Crystal	Space group	Method	Result
trigonal TaSCl	#157	r2SCAN+rVV10	atomic volume 20.4 A^3/atom
monoclinic HgTlOF	#11	r2SCAN+rVV10	E_f -1.10 eV per atom